compound & system & method & remark & E$_{B}$(Al 2p3/2) − E$_{B}$(substrate Al 2p3/2) [eV] \\
\hline
bare a-Al$_{2}$O$_{3}$ & surface Al atom (bonded to 4 O, and to Cl of the adsorbate; 1.0 Å below the adsorbate-free surface's top heavy atom) beside intact adsorbed TiCl4, 0.90 nm⁻² coverage & HSE06 ΔSCF on r2SCAN+rVV10 geometries & its lab check passed, but had no case like this; one small patch, and a learned potential made the glass; at best metastable, as a reacted form is lower & 0.57 \\